Calculated properties

Task: estimate the hybrid DFT (HSE06) result for the point defect Sr_Hf in monoclinic hafnium dioxide (net spin 0 μB at charge 0 and 1 μB at charge -1, in a metastable form at charge -1) (remark: one charge is never the lowest (negative U); one vibration describes it poorly; from an extrapolated curve; such values missed their lab check).
Answer: Huang–Rhys S of the final charge state 0 after a vertical transition at the geometry of charge state -1 36

Task: estimate the hybrid DFT (HSE06) result for B on Si's site next to a vacancy of O in alpha-quartz SiO2 (P3221) (net spin 0 μB at charge +1 and 1 μB at charge 0, in a metastable form at charge 0) (remark: one vibration describes it poorly; such values missed their lab check).
Answer: Huang–Rhys S of the final charge state +1 after a vertical transition at the geometry of charge state 0 83, energy of the effective phonon mode at charge +1, 1D configuration coordinate for the +1/0 transition 33 meV, energy of the effective phonon mode at charge 0, 1D configuration coordinate for the +1/0 transition 18 meV and emission linewidth at 0 K for hole capture by the 0 charge state 0.54 eV